At the optB86b-vdW level, an AbC AcB-stacked antiparallel heterobilayer of CdCl2 on HfSe2 (anion positions in capital letters, lowest plane first, strained to remove the lattice mismatch) (remark: not checked against measurements; sensitive to the choice of valence shells) shows a distance from the top atomic plane of the lower layer to the bottom atomic plane of the upper layer of 3.060 Å.
According to ωB97M-V//ωB97X-D3(BJ), RuCl4 + GeH4 → RuHCl3 + GeH3Cl (gas-phase ligand exchange) (remark: not checked against measurements; a ground state's spin is unsure; spin-contaminated) has an enthalpy of the singlet transition state relative to the separated reactants at 298 K of 64.4 kJ/mol.
According to r²SCAN+rVV10, I adatom on a freestanding 2H-MoTe2 monolayer (remark: not checked against measurements) has a binding energy of the free neutral atom to the sheet (positive if bound) of 0.91 eV.
At the HSE06 on r²SCAN geometries level, an O atom (neighbours In at 2.06 Å (which has 5 O), In at 2.09 Å (4 O), In at 2.14 Å (6 O); 3.53 Å from the defect) at an O vacancy (charge +2; the missing O was bonded to 3 In; nearest metals In at 2.5 Å, In at 2.6 Å, In at 2.9 Å, Ga at 3.1 Å and In at 3.2 Å) in indium gallium oxide (amorphous, 3 In per 1 Ga) (remark: such values missed their lab check; a learned potential made the glass; includes a lasting rearrangement of the glass) shows a ¹⁷O C_Q of 5.57 MHz and a quadrupolar asymmetry parameter ηQ of 0.44.